Q: What does TASK give for the (110) surface of CuSnSb (F-43m) (11.4 Å film)?
A: The electron work function is 4.11 eV.

Task: estimate the SevenNet-l3i5 (machine-learned potential) result for SrNi2Zn3 (Cmcm).
Answer: ΔHf -0.28 eV atom⁻¹

Q: What does r2SCAN meta-GGA give for a neutral Ag self-interstitial in Ba2Ag4BiAs3 (P-4m2) (30-atom supercell)?
A: The largest displacement magnitude among host-lattice atoms is 1.280 angstrom.

Task: estimate the r2SCAN+D3(BJ) result for N substituting for O in Y4O (Pm-3m) (1 in 8).
Answer: energy of substitution 2.78 eV

Q: What does TM give for Pt at the Ni position in Y2NiZn (Fm-3m) (substituted fraction x = 1/8) (remark: doubtful: it includes the strain energy of another functional's geometry)?
A: The energy of substitution is -1.69 eV.

Task: estimate the r2SCAN+SOC result for the (10-11) face of PtAg2 (P-3m1) (6.9 Å thin film).
Answer: average DOS within approximately ±0.2 eV of the Fermi level 0.454 states/eV per atom

Q: What does DFT (PBEsol) give for a neutral Ga-on-Ti antisite (next to 10 Ga and 2 Ti) in Ti3Ga5 (Pmmm) (32-atom cell, Ga-rich)?
A: The energy of formation is 0.64 eV.

Task: estimate the DFT (PBEsol) result for the (010) face of CaPdGe (P21/c) (8.6 Å thin film).
Answer: electron work function 3.49 eV

Q: What does TASK give for the (100) face of YAgSe2 (P-421m) (16.6 Å thin film)?
A: The conduction band minimum below the vacuum level is 3.86 eV.

Task: estimate the r2SCAN meta-GGA result for Pd2Cu2In (C2/m).
Answer: average DOS within approximately ±0.4 eV of the Fermi level 0.346 states/eV per atom

Task: estimate the HSE06+D3 result for a nanosheet of BSe (R3m) (1 monolayer).
Answer: calculated energy band gap 3.54 eV

Task: estimate the HSE06 hybrid DFT result for a (001) film of TaMoB (about 8 Å thick (on the ordered crystal's own axes), with Re for the outermost Mo).
Answer: electron work function 3.92 eV